DFT results

Calculations on a HgCu2SiTe2Se2(100) slab (C2) (terminated by half a plane of Cu, with Te beneath, from the bulk band edges) with r2SCAN+rVV10 yield an electron affinity of 4.33 eV.

Calculations on a Li_Cd center in GaCdSbSe (R3m) with r2SCAN+rVV10 with HSE06 band edges yield a transition level above valence band (0/-1) of 0.03 eV and a transition level below conduction band (0/-1) of 0.94 eV.

Calculations on a N_Se center in Cu2SrGeSe4 (Ama2) (Wyckoff position 4b at (0.25, 0.05, 0.25), most favourable chemical potential limit for the defect) with r2SCAN with HSE06 band edges (remark: further charges may be stable) yield a formation energy with Fermi level in mid gap of 2.62 eV.

Calculations on a substitutionally disordered alloy of GaxMn1−xSb (x = 0.733) (F-43m) with r2SCAN+rVV10 yield a mean nearest neighbour distances (Ga–Sb) of 2.64 Å and a mean nearest neighbour distances (Mn–Sb) of 2.67 Å.

Calculations on an O_Cl center in tetragonal bismuth oxychloride with HSE06 (remark: further charges may be stable) yield a transition level above valence band (+3/+2) of 0.03 eV, a transition level below conduction band (+3/+2) of 3.55 eV, a transition level above valence band (+2/+1) of 0.50 eV, a transition level below conduction band (+2/+1) of 3.08 eV, a transition level above valence band (+1/-1) of 1.11 eV and a transition level below conduction band (+1/-1) of 2.48 eV.

With r2SCAN with HSE06 band edges, we obtain for a F_O center in BiTeO4 (C2) (4c site (0.1, 0.3, 0.36), most favorable growth conditions for this defect) a formation energy with Fermi level in mid gap of 0.12 eV.

With HSE06, we obtain for O on F's site in ErMoO4F (P21/c) (remark: 4f levels left out) a transition level above valence band (0/-1) of 2.26 eV and a transition level below conduction band (0/-1) of 2.97 eV.

Calculations on the (021) surface of Rb3Ti2Cl9 (Cmc21) (ending in Rb over Cl, from the bulk band edges) with r2SCAN+U+rVV10 yield an electron affinity of 3.63 eV.

Calculations on the (10-1) surface of Sc2S3 (C2/m) (ending in Sc2S3 over Sc2S3, from the bulk band edges) with HSE06 yield an ionization energy of 6.10 eV.

With r²SCAN, we obtain for the (001) surface of Ca4PdGa3 (Pmm2) (ending in Ca over Ga and Pd and, on the other side, ending in Ca over Ga, Ga, Ca and Ca) a mean surface energy of 0.53 J/m² and a mean tensile surface stress averaged over directions of 0.6 N/m.

Calculations on a Ba_Hf-N_O pair in monoclinic hafnium oxide (P21/c) with PBE0 yield a binding energy (positive if they attract) (Ba_Hf(-2) + N_O(+1) → Ba_Hf–N_O(-1)) of 2.10 eV and a binding energy (positive if they attract) (Ba_Hf(-2) + N_O(-1) → Ba_Hf–N_O(-3)) of -0.88 eV.

Calculations on a barium zirconate(001) slab (Imma) (terminated by half a plane of O, with BaZrO beneath, from the bulk band edges) with r²SCAN yield an electron affinity of 2.56 eV.

With r2SCAN with HSE06 band edges, we obtain for a K_i center in KTaP4O13 (P212121) (remark: further charges may be stable) a unpaired electrons (charge +1) of 0.00 and a unpaired electrons (charge 0) of 1.

With r2SCAN with HSE06 band edges, we obtain for Si vacancy in Y2Si2O7 (P21/m) (site 2e at 0.15 0.25 0.57) a transition level above valence band (+1/0) of 2.35 eV, a transition level below conduction band (+1/0) of 4.73 eV, a transition level above valence band (0/-2) of 3.03 eV, a transition level below conduction band (0/-2) of 4.04 eV, a transition level above valence band (-2/-4) of 3.82 eV and a transition level below conduction band (-2/-4) of 3.25 eV.

With r²SCAN, we obtain for a C14 Laves phase Cu3Mg2Si(10-11) slab (terminated by half a plane of MgCu, with Mg beneath) a work function of 3.74 eV.

With r2SCAN with HSE06 band edges, we obtain for a Sm_Zn center in monoclinic zinc tungstate (remark: further charges may be stable) an emission width at 300 K (hole capture at charge 0) of 0.58 eV.